First-principles data

formula & symmetry & case & theory & remark & enthalpy of formation [eV per atom] \\
\hline
Ag$_3$SiTe$_4$ & I-42m & - & PET-OMat-S (machine-learned potential) & - & -0.09 \\
Bi$_2$FeZr$_3$Hf$_3$ & P-62m & - & DFT (LDA) & - & -0.37 \\
FeRuSr$_2$O$_6$ & C2/m & - & DFT (PBEsol) & - & -1.97 \\
Ti$_2$CdC & R-3m & - & PET-OMat-S (machine-learned potential) & - & -0.59 \\
AlFeRuRe & F-43m & - & DFT (r2SCAN) & doubtful & -0.10 \\
Ir$_2$MgC$_6$ & Cmmm & - & MACE-MPA-0 (machine-learned potential) & - & 1.93 \\
Sn$_2$HfSe$_3$S$_3$ & R3 & - & PET-OMat-S (machine-learned potential) & doubtful: it includes the strain energy of another functional's geometry & -0.66 \\
V$_2$TaHfC$_4$ & C2/m & - & OFR2 & doubtful: it includes the strain energy of another functional's geometry & -0.72 \\
PtTeSe$_4$ & C2/m & - & r2SCAN+rVV10 & - & -0.16 \\
AuBF$_5$ & P4/n & - & r2SCAN+D3(BJ) & - & -2.10 \\
C6ClI2N3O6 & C2 & - & rVV10 & - & -0.05 \\
NaIBr$_6$ & P-1 & - & hybrid DFT (HSE06) & doubtful: it includes the strain energy of another functional's geometry & -0.50 \\
Co9AgCu2 & P-1 & P-1 order with 50% unlike pairs & hybrid DFT (HSE06) & doubtful: it includes the strain energy of another functional's geometry & 0.05 \\
FeCrH & Pmma & - & hybrid DFT (HSE06) & doubtful: it includes the strain energy of another functional's geometry & 0.95 \\
RhFeCaP$_2$ & I-4m2 & - & TM & doubtful: it includes the strain energy of another functional's geometry & -0.87 \\
Hg$_3$PbS$_4$ & P-43m & - & DFT (r2SCAN) & - & -0.26 \\